{"formula": "CaY₂ScS₄", "sg": "P2/m, monoclinic", "xc": "r2SCAN", "average Bader volume of Ca [Å³]": 12.4, "average Bader volume of Y [Å³]": 15.2, "average Bader volume of Sc [Å³]": 11.6, "average Bader volume of S [Å³]": 27.5}
{"formula": "Na₂InAlS₄", "sg": "I4̄, tetragonal", "xc": "r²SCAN+rVV10", "ΔE_hull [meV atom⁻¹]": 36, "cohesive energy [eV per atom]": 3.85, "crystal density [g/cm^3]": 2.75}
{"formula": "CrZn₂Al", "sg": "P4/mmm, tetragonal", "xc": "r2SCAN", "modulus of the zinc nuclear quadrupole coupling e²Qq/h [MHz]": 8.56, "max. NQR freq. (Zn) [MHz]": 2.52, "Al-site Vzz [×10²¹ V/m²]": 2.24, "quadrupole asymmetry parameter for aluminum": 0.00, "modulus of the aluminum nuclear quadrupole coupling e²Qq/h [MHz]": 7.94, "max. NQR freq. (Al) [MHz]": 2.38}
{"formula": "BaPt₂SbAs", "sg": "P2₁/m, monoclinic", "xc": "r2SCAN", "position of the reflectivity dip [nm]": 460, "reflectance at the dip [%]": 31}
{"formula": "La₂CuSb₄", "sg": "P4̄m2, tetragonal", "xc": "r²SCAN+rVV10", "lanthanum 5d density of states at the Fermi energy per eV per lanthanum atom": 0.24, "lanthanum 4f density of states at the Fermi energy per eV per lanthanum atom": 0.082, "copper 3d density of states at the Fermi energy per eV per copper atom": 0.13, "antimony 5s density of states at the Fermi energy per eV per antimony atom": 0.024, "antimony 5p density of states at the Fermi energy per eV per antimony atom": 0.37}
{"formula": "MgZnSi₂As₄", "sg": "I4̄, tetragonal", "xc": "r²SCAN + SOC", "valence-band split-off energy [eV]": 0.28, "spin-splitting energy ΔE (VB) [meV]": 4, "spin-splitting coefficient αVB [eV Å]": 0.22, "spin-splitting energy ΔE (CB) [meV]": 0.00}
{"formula": "CrMn2AsN", "sg": "I-42m", "xc": "r2SCAN", "Drude plasma energy ħΩ_p [eV]": 2.86, "vF,rms [×10⁵ m/s]": 3.60, "product of electrical resistivity ρ and carrier mean free path λ [×10⁻¹⁶ Ω m²]": 22.9, "ωp,min [eV]": 1.24, "largest intraband plasma frequency [eV]": 3.39, "product of bulk resistivity and mean free path (ρ0λ) along the optimal axis [×10⁻¹⁶ Ω m²]": 16.7}
{"formula": "Cs₂AgAmCl₆", "sg": "Fm3̄m, cubic", "xc": "r²SCAN+rVV10", "ΔE_hull [meV atom⁻¹]": 2, "cohesive energy [eV per atom]": 3.60, "crystal density [g/cm^3]": 4.45, "ΔEf with SOC [eV per atom]": -2.092}
{"formula": "Mg₄MnTe₅", "sg": "I4̄, tetragonal", "xc": "r²SCAN+rVV10", "Mn-site μ_spin magnitude (incl. SOC) [μ_B]": 4.41}
{"formula": "CuNi₃Se₄", "sg": "P4̄m2, tetragonal", "xc": "r2SCAN", "shear modulus [GPa]": 14.0, "Young modulus [GPa]": 39.5, "Poisson's ratio σ": 0.42, "crystal density [g/cm^3]": 6.05, "incompressibility K [GPa]": 78.1, "A^U": 0.72}
{"formula": "La₆CuGa₅", "sg": "Cmmm, orthorhombic", "xc": "r2SCAN", "⟨q_Bader⟩(La) [e]": 1.22, "⟨q_Bader⟩(Cu) [e]": -1.02, "⟨q_Bader⟩(Ga) [e]": -1.26}
{"formula": "face-centered cubic Nd", "xc": "r2SCAN", "electron population outside the atomic regions per formula unit": 0.03}
{"formula": "D8m V₅Si₃", "xc": "r2SCAN", "mean interband ε″ (800–2500 nm)": 43}
{"formula": "Ru₂Zn₂P", "sg": "P4/mbm, tetragonal", "xc": "r2SCAN", "optical dielectric constant (real part, 633 nm)": 11, "dielectric loss factor ε″ at 633 nm wavelength": 16}
{"formula": "C₂₄H₂₇N₃O₈SZn", "sg": "P1, triclinic", "xc": "r²SCAN+rVV10", "Zn-site Vzz [×10²¹ V/m²]": -3.15, "quadrupole asymmetry parameter for zinc": 0.52, "modulus of the zinc nuclear quadrupole coupling e²Qq/h [MHz]": 9.29, "max. NQR freq. (Zn) [MHz]": 2.66, "S-site Vzz [×10²¹ V/m²]": 3.68, "quadrupole asymmetry parameter for sulfur": 0.12}
{"formula": "Tl₄Pa₃NbO₁₂", "sg": "Im3̄m, cubic", "xc": "r2SCAN", "average Bader volume of Tl [Å³]": 24.5, "average Bader volume of Pa [Å³]": 15.3, "average Bader volume of Nb [Å³]": 9.4, "average Bader volume of O [Å³]": 13.7}